Within optB88-vdW//rev-vdW-DF2, the Mo(110) surface reaction step MoOCl<sub>4</sub>(s) + Si(CH<sub>3</sub>)<sub>3</sub>(s) → MoOCl<sub>3</sub>(s) + SiCl(CH<sub>3</sub>)<sub>3</sub>(s), with (s) denoting an adsorbed surface species (remark: the same calculation in rev-vdW-DF2 missed its lab check; the barrier may be far too high, as the path may not begin at the reactant's lowest pose; only an estimate, as no saddle converged) is found to have an E<sub>TS</sub> − E<sub>IS</sub>, with the reactants adsorbed separately as the initial state of 2.12 eV. a free-standing (-201) nanosheet of β-Ga<sub>2</sub>O<sub>3</sub> (C2/m) containing 6 layers of cations (2×1 slab with H<sub>2</sub>O adsorbed on both sides, 6 per 45 Å² on each, indexed to a 12.2 × 3.0 × 5.8 Å cell) was studied in one-shot HSE06 on r2SCAN+rVV10 orbitals and geometries (remark: not checked against measurements; some molecules are loosely bound and turn easily; sensitive to the arrangement of H), where its change in ionization potential relative to the bare film (from the bulk VBM, averaged over both surfaces) equals -1.27 eV. Within B3LYP-D4/C-PCM with no outer waters, aqueous [Ge(HO2)2(OH)4]²⁻ (octahedral, singlet, ligand bound by 2 O, protonated at O ×2; ligand, in any protonation state: peroxide) is found to have a largest harmonic wavenumber of 3810 cm⁻¹. Within DD-PBE0 on HSE06 geometries, interstitial W in alpha-Al2O3 (R-3c) (charge +1, spin 1/2, about Ci symmetry, nucleus: O with 4 Al at 1.87 to 2.14 Å and 1 W at 2.15 Å, 2.15 Å from the atom with the most spin, mean of 2 alike) is found to have a Fermi contact hyperfine coupling a<sub>iso</sub> of ¹⁷O of 0.22 MHz, a ¹⁷O dipolar hyperfine coupling T (A∥ = a<sub>iso</sub> + 2T) of -2.91 MHz, a quadrupolar coupling constant χ of oxygen-17 of 1.75 MHz and an atomic spin population (Voronoi partitioning) of 0.022 electrons.